Simulation summary

formula; symmetry; functional; result
ScRh₂Sn; I4/mmm, No. 139; r2SCAN; "interband ε2 at 0.5 eV 13; interband ε2 at 0.75 eV 12; interband ε2 at 1 eV 14; interband ε2 at 1.25 eV 16; interband ε2 at 1.5 eV 17; interband ε2 at 2 eV 16"
Sr₃LaPt₈; R3m, No. 160; r2SCAN; "interband ε2 at 3 eV 12; interband ε2 at 5 eV 6.9"
Ca2Rh3Si; R-3m; r2SCAN; "interband ε2 at 3 eV 9.1; interband ε2 at 5 eV 6.9"
La₃Au₂In₄; C2/m, No. 12; r2SCAN; "interband ε2 at 0.5 eV 32; interband ε2 at 0.75 eV 21; interband ε2 at 1 eV 36; interband ε2 at 1.25 eV 34; interband ε2 at 1.5 eV 30; interband ε2 at 2 eV 23"
BaAg₂AuZn; Imm2, No. 44; r2SCAN; "interband ε2 at 0.5 eV 42; interband ε2 at 0.75 eV 30; interband ε2 at 1 eV 31; interband ε2 at 1.25 eV 25; interband ε2 at 1.5 eV 23; interband ε2 at 2 eV 13"
RhIrPt; P4/nmm; r2SCAN; "interband ε2 at 0.5 eV 212; interband ε2 at 0.75 eV 112; interband ε2 at 1 eV 63; interband ε2 at 1.25 eV 45; interband ε2 at 1.5 eV 37; interband ε2 at 2 eV 28"
Sc4SnAsTe2; P2/m; r2SCAN; "interband ε2 at 3 eV 11; interband ε2 at 5 eV 8.3"
Hf₄Ti₃Nb; Pmm2, No. 25; r2SCAN; "interband ε2 at 0.5 eV 60; interband ε2 at 0.75 eV 47; interband ε2 at 1 eV 41; interband ε2 at 1.25 eV 40; interband ε2 at 1.5 eV 37; interband ε2 at 2 eV 29"